crystal; symmetry; theory; result
ZnGaAl; #107; r2SCAN; "mean Bader charge (Zn) -0.24 e; mean Bader charge (Ga) -0.31 e; mean Bader charge (Al) 0.55 e"
CsNaIrCl6; P312; HSE06; sizes of the largest moments within atomic spheres (Ir) 0.61 μB